gas-phase reaction Mg(SMe)2 → Mg(SMe) + SMe
functional: ωB97M(2)//PBE0-D3(BJ)
remark: not checked against measurements
bond dissociation enthalpy at 298 K: 300.8 kJ mol⁻¹

gas-phase reaction Cu(dmp)2 → Cu(dmp) + dmp, dmp: 3-dimethylaminopropyl
functional: ωB97M(2)//PBE0-D3(BJ)
remark: not checked against measurements
bond dissociation enthalpy at 298 K: 199.5 kJ mol⁻¹

gas-phase reaction Sn(NMe2)3(OH) → Sn(NMe2)2(OH) + NMe2
functional: ωB97M(2)//PBE0-D3(BJ)
remark: not checked against measurements
bond dissociation enthalpy at 298 K: 244.4 kJ mol⁻¹

gas-phase reaction AlMe3(OMe2) → AlMe3 + Me2O
functional: ωB97M(2)//PBE0-D3(BJ)
remark: this method missed its lab check
bond dissociation enthalpy at 298 K: 82.7 kJ mol⁻¹

gas-phase reaction MgCp(hmds) → MgCp + hmds, hmds: bis(trimethylsilyl)amido
functional: ωB97M-V//PBE0-D3(BJ)
remark: not checked against measurements
bond dissociation enthalpy at 298 K: 408.1 kJ mol⁻¹
ΔG (298 K, 1 bar): 354 kJ mol⁻¹
ΔG (500 K, 1 bar): 315 kJ mol⁻¹
ΔG (700 K, 1 bar): 277 kJ mol⁻¹

the gas-phase reaction TaF4Cl → TaF3Cl + F
functional: CCSD(T)//PBE0-D3(BJ)
bond dissociation enthalpy at 298 K: 573.5 kJ mol⁻¹

gas-phase reaction Hf(NH2)2(NMe2)2 → Hf(NH2)(NMe2)2 + NH2
functional: CCSD(T)//PBE0-D3(BJ)
remark: not checked against measurements
bond dissociation enthalpy at 298 K: 439.2 kJ mol⁻¹

gas-phase reaction PH2(OEt) → PH2 + OEt
functional: ωB97M(2)//PBE0-D3(BJ)
remark: not checked against measurements
bond dissociation enthalpy at 298 K: 338.0 kJ mol⁻¹

the gas-phase reaction YCp2(OH) → YCp2 + OH
functional: r2SCAN-D4//PBE0-D3(BJ)
remark: not checked against measurements
bond dissociation enthalpy at 298 K: 517.2 kJ mol⁻¹

gas-phase reaction Rh(thd)(cod) → Rh(thd) + cod, cod: 1,5-cyclooctadiene, thd: 2,2,6,6-tetramethyl-3,5-heptanedionato
functional: r2SCAN-D4//PBE0-D3(BJ)
remark: not checked against measurements; the functionals disagree widely; a ground state's spin is unsure; the program warned about an electronic state
bond dissociation enthalpy at 298 K: 400.2 kJ mol⁻¹

gas-phase reaction TeHPh → TeH + Ph
functional: ωB97M(2)//PBE0-D3(BJ)
remark: not checked against measurements; spin-orbit coupling is treated only roughly
bond dissociation enthalpy at 298 K: 271.5 kJ mol⁻¹

gas-phase reaction Zn(SiH3)2 → Zn(SiH3) + SiH3
functional: CCSD(T)//PBE0-D3(BJ)
bond dissociation enthalpy at 298 K: 283.3 kJ mol⁻¹

gas-phase reaction Cu(iPr-amd) → Cu + iPr-amd, iPr-amd: N,N'-diisopropylacetamidinato
functional: ωB97M-V//PBE0-D3(BJ)
remark: not checked against measurements
bond dissociation enthalpy at 298 K: 268.5 kJ mol⁻¹
ΔG (298 K, 1 bar): 229 kJ mol⁻¹
ΔG (500 K, 1 bar): 201 kJ mol⁻¹
ΔG (700 K, 1 bar): 173 kJ mol⁻¹

gas-phase reaction BiMe2(NHtBu) → BiMe2 + NHtBu
functional: r2SCAN-D4//PBE0-D3(BJ)
remark: not checked against measurements
bond dissociation enthalpy at 298 K: 192.4 kJ mol⁻¹

gas-phase reaction Os(PF3)3 → Os(PF3)2 + PF3
functional: CCSD(T)//PBE0-D3(BJ)
remark: a ground state's spin is unsure
bond dissociation enthalpy at 298 K: 187.1 kJ mol⁻¹

gas-phase reaction ZnH(hmds) → ZnH + hmds, hmds: bis(trimethylsilyl)amido
functional: PBE0-D3(BJ)
remark: not checked against measurements
bond dissociation enthalpy at 298 K: 378.1 kJ mol⁻¹
ΔrS(298 K, 1 bar): 177 J/(mol K)

gas-phase reaction SiMe3(OH) → SiMe2(OH) + Me
functional: r2SCAN-D4//PBE0-D3(BJ)
bond dissociation enthalpy at 298 K: 360.0 kJ mol⁻¹

the gas-phase reaction Al(tBu)Cl2 → AlCl2 + tBu
functional: r2SCAN-D4//PBE0-D3(BJ)
remark: not checked against measurements
bond dissociation enthalpy at 298 K: 258.9 kJ mol⁻¹

gas-phase reaction AlF3(PH3) → AlF3 + PH3
functional: CCSD(T)//PBE0-D3(BJ)
bond dissociation enthalpy at 298 K: 78.6 kJ mol⁻¹

gas-phase reaction Mo(iBu)F5 → MoF5 + iBu
functional: ωB97M-V//PBE0-D3(BJ)
bond dissociation enthalpy at 298 K: 102.9 kJ mol⁻¹
ΔG (298 K, 1 bar): 38 kJ mol⁻¹
ΔG (500 K, 1 bar): -7 kJ mol⁻¹
ΔG (700 K, 1 bar): -50 kJ mol⁻¹

gas-phase reaction LaCp2(NEt2) → LaCp2 + NEt2
functional: CCSD(T)//PBE0-D3(BJ)
remark: not checked against measurements; a large T1 diagnostic
bond dissociation enthalpy at 298 K: 352.2 kJ mol⁻¹

the gas-phase reaction MoO2I2 → MoOI2 + O
functional: CCSD(T)//PBE0-D3(BJ)
remark: not checked against measurements
bond dissociation enthalpy at 298 K: 585.9 kJ mol⁻¹

gas-phase reaction Mg(hmds)2 → Mg(hmds) + hmds, hmds: bis(trimethylsilyl)amido
functional: ωB97M(2)//PBE0-D3(BJ)
remark: not checked against measurements
bond dissociation enthalpy at 298 K: 405.0 kJ mol⁻¹

the gas-phase reaction Ag(hfac)(vtms) → Ag(hfac) + SiMe3(vinyl), hfac: hexafluoroacetylacetonato, vtms: vinyltrimethylsilane
functional: CCSD(T)//PBE0-D3(BJ)
remark: not checked against measurements
bond dissociation enthalpy at 298 K: 134.5 kJ mol⁻¹

the gas-phase reaction GaMe2(dmp) → GaMe2 + dmp, dmp: 3-dimethylaminopropyl
functional: ωB97M(2)//PBE0-D3(BJ)
remark: not checked against measurements
bond dissociation enthalpy at 298 K: 387.4 kJ mol⁻¹

gas-phase reaction InH2(OEt) → InH2 + OEt
functional: PBE0-D3(BJ)
remark: not checked against measurements
bond dissociation enthalpy at 298 K: 307.0 kJ mol⁻¹
ΔrS(298 K, 1 bar): 162 J/(mol K)

the gas-phase reaction MoCl → Mo + Cl
functional: ωB97M(2)//PBE0-D3(BJ)
bond dissociation enthalpy at 298 K: 371.9 kJ mol⁻¹

the gas-phase reaction Nb(NtBu)(OEt)3 → Nb(NtBu)(OEt)2 + OEt
functional: ωB97M-V//PBE0-D3(BJ)
remark: not checked against measurements
bond dissociation enthalpy at 298 K: 435.8 kJ mol⁻¹
ΔG (298 K, 1 bar): 375 kJ mol⁻¹
ΔG (500 K, 1 bar): 331 kJ mol⁻¹
ΔG (700 K, 1 bar): 287 kJ mol⁻¹

gas-phase reaction SnH3F → SnH3 + F
functional: CCSD(T)//PBE0-D3(BJ)
bond dissociation enthalpy at 298 K: 487.9 kJ mol⁻¹

gas-phase reaction Cr(iPr-amd)3 → Cr(iPr-amd)2 + iPr-amd, iPr-amd: N,N'-diisopropylacetamidinato
functional: PBE0-D3(BJ)
remark: not checked against measurements
bond dissociation enthalpy at 298 K: 274.5 kJ mol⁻¹
ΔrS(298 K, 1 bar): 256 J/(mol K)

gas-phase reaction Sc(dmamp)3 → Sc(dmamp)2 + dmamp, dmamp: 1-dimethylamino-2-methyl-2-propoxo
functional: ωB97M-V//PBE0-D3(BJ)
remark: not checked against measurements; the functionals disagree widely
bond dissociation enthalpy at 298 K: 546.3 kJ mol⁻¹
ΔG (298 K, 1 bar): 474 kJ mol⁻¹
ΔG (500 K, 1 bar): 424 kJ mol⁻¹
ΔG (700 K, 1 bar): 374 kJ mol⁻¹

gas-phase reaction GaH2(NEt2) → GaH(NEt2) + H
functional: r2SCAN-D4//PBE0-D3(BJ)
remark: not checked against measurements
bond dissociation enthalpy at 298 K: 330.0 kJ mol⁻¹